Task: estimate the PET-OMat-S (machine-learned potential) result for Ag5Al2 (I4/mmm, #139) (at 7.5 GPa).
Answer: average volume per atom 15.9 Å^3/atom

Q: What does LDA give for Ga2P2Se3Te3 (P2/m)?
A: The average volume per atom is 22.6 Å^3/atom.

Task: estimate the PET-OMat-S (machine-learned potential) result for Ga3Ir2Mg2 (C2/m, #12) (ε_biax = +2.4% in the (001) plane).
Answer: average volume per atom 17.8 Å^3/atom

Q: What does PBEsol give for In7Pd3 (Im-3m, #229)?
A: The average volume per atom is 21.0 Å^3/atom.

Task: estimate the SevenNet-l3i5 (machine-learned potential) result for Cu5IrNi6 (Immm, #71).
Answer: average volume per atom 11.5 Å^3/atom

Task: estimate the OFR2 result for CrN2NbW2 (P4mm, #99).
Answer: average volume per atom 11.4 Å^3/atom

Q: What does PBEsol give for Fe14CoNi (I4/mmm)?
A: The average volume per atom is 11.0 Å^3/atom.

Task: estimate the BLYP result for rhombohedral B13C2.
Answer: average volume per atom 7.6 Å^3/atom